According to DFT-HSE06, an As atom occupying a Ge lattice site in ordered Sn$_{0.4}$Ge$_{0.2}$Si$_{0.4}$ in P$\bar{1}$ (1 in 6) has a calculated gap between filled and empty levels of 0.000 eV. According to DFT-r2SCAN, ordered Hg$_{0.5}$Zn$_{0.5}$Se in Pna2$_{1}$ has an energy of formation of -0.54 eV per atom. At the DFT (LDA) level, Hf2ZrTiIr8Zn4 in Imm2 shows a density of states within about 0.4 eV of the Fermi level of 0.374 states/eV per atom. According to r2SCAN+D3(BJ), a Ti$_{3}$VC$_{2}$N$_{2}$(010) slab in C2/m (6.0 Å film) (remark: doubtful: the average over energy may be far from the value at the Fermi level itself, and can even change the other way) has a density of states within about 0.2 eV of the Fermi level of 0.460 states/eV per atom.